DFT results

Ge(100)-(2×1), with one H on each dimer atom, etch step (*Ge)2(*GeH)Ge(CH3) + HCl(g) → (*Ge)2GeCl(CH3) + *GeH2 (HCl breaking the Ge-Ge dimer bond), 1.28 nm² cell
functional: r²SCAN+rVV10
newly formed Ge–Cl bond distance in the product state: 2.20 Å
newly formed Ge–H bond distance in the product state: 1.52 Å

AlN, Al-on-N antisite defect, total magnetic moment 2 μB for q = +2 and 3 μB for q = +1
functional: DD-r²SCAN
remark: such values missed their lab check
PL band width W(0 K) for electron capture by the +2 state: 0.49 eV
emission FWHM at 0 K for hole capture in charge state +1: 0.41 eV